Calculated properties

Task: estimate the transition-state theory on rev-vdW-DF2//r²SCAN+rVV10 result for the etch step F2(g) → F (on a further Si and a further Si) + F (on a further Si), with the surface's Si-Si parted (the first reaction of F2 near the C-Si back bond of (*Si)CF3; once the site has reacted with 2 F2; C in place of the reacting Si atom) on (100) silicon with a 2×1 dimer reconstruction and every dimer atom singly F-terminated (in-plane cell area of 1.18 nm²) (remark: r2SCAN+rVV10 missed its lab check on barriers; another bond may react more easily; the saddle may be that of another motion).
Answer: log10 of the rate of crossing the barrier in s⁻¹ (from the gas at 1 Torr, per free site, 25 °C) 2.9, log10 of the rate of crossing the barrier in s⁻¹ (from the gas at 1 Torr, per free site, 250 °C) 3.0, log10 of the rate of crossing the barrier in s⁻¹ (from the gas at 1 Torr, per free site, 600 °C) 3.2 and log10 of the rate constant of crossing the barrier in s⁻¹ (from the adsorbed state, 25 °C) 10.7

Task: estimate the transition-state theory on r²SCAN+rVV10 result for the reaction O-SiH2(NEt2)* + NH2 → O-SiH2(NEtCHMe)* + NH3 (hydrogen abstraction by a radical; following O-H* + SiH2(NEt2)2 → O-SiH2(NEt2)* + HNEt2; the grafted Si is bonded to one O of the surface) on α-cristobalite SiO<sub>2</sub>(101) slab with 4.9 single Si–OH groups per square nanometer of surface (simulation cell of area 1.63 nm²) (remark: not checked against measurements; depends by tenths of an eV on whether the radical is hydrogen-bonded; depends on whether the radical takes a hydrogen bond).
Answer: log10 of the rate of crossing the barrier in s⁻¹ (from the gas at 1 Torr, per free site, 100 °C) 5.0, log10 of the rate of crossing the barrier in s⁻¹ (from the gas at 1 Torr, per free site, 200 °C) 4.7, log10 of the rate of crossing the barrier in s⁻¹ (from the gas at 1 Torr, per free site, 300 °C) 4.5 and log10 of the rate of crossing the barrier in s⁻¹ (from the gas at 1 Torr, per free site, 400 °C) 4.5